- Pb₂CdSn₃S₆ (C2/m): PET-OMAD-S (machine-learned potential) minimum optical phonon frequency ω_min at the Γ point (imaginary modes negative) 28.19 cm^-1
- Mg₃Zn₃S₂Se₄ (Cm): MACE-MPA-0 (machine-learned potential) minimum optical phonon frequency ω_min at the Γ point (imaginary modes negative) 51.33 cm^-1
- Pb₃ZnTe₄ (R-3m): PBEsol minimum optical phonon frequency ω_min at the Γ point (imaginary modes negative) 26.28 cm^-1
- Ti₂Fe₂RhPtAl₂ (P-4m2): PET-OMat-S (machine-learned potential) minimum optical phonon frequency ω_min at the Γ point (imaginary modes negative) 127.6 cm^-1